{"formula": "cyclo[C(C(C)(CH2))CH(O)CHC(C)CHCH]* → cyclo[C(C(C)(CH2))CH(O)CC(C)CHCH]* + H* on Ru(0001)", "xc": "harmonic transition-state theory on optB88-vdW//rev-vdW-DF2", "remark": "the same calculation in rev-vdW-DF2 missed its lab check on barriers", "log10 of the forward rate constant in s⁻¹ (200 °C)": -0.3, "log10 of the forward rate constant in s⁻¹ (300 °C)": 2.2, "log10 of the forward rate constant in s⁻¹ (400 °C)": 3.9, "log10 of the backward rate constant in s⁻¹ (300 °C, per site at unit coverages)": 8.6}
{"formula": "methylated a-SiO2 representing SiOCH, with surface densities of 2.8 nm⁻² for Si-CH3 and 1.4 nm⁻² for OH", "case": "reaction O-H* + Ru(tmm)(CO)3 → O-Ru(CO)3(tmm·H)* (Ru(tmm)(CO)3 = tricarbonyl(trimethylenemethane)ruthenium) at a full inhibitor layer of HCOOH (bound by HCOOH + OH* → CHO2* + H2O; 1.4 per nm²), less one molecule per cell,, at a gas pressure of 10 Pa, in a 1.45 nm² simulation cell", "xc": "transition-state theory on r²SCAN+rVV10", "remark": "not checked against measurements; one patch of a glass that a learned potential made; the product can fall back, so it assumes a further step that takes 1 s; the slab may have a lower form; with estimated vibrations", "log10 of the net rate per site in s⁻¹, ignoring competing reactions (150 °C)": -27.9, "log10 of the net rate per site in s⁻¹, ignoring competing reactions (250 °C)": -25.2, "log10 of the net rate per site in s⁻¹, ignoring competing reactions (350 °C)": -23.4}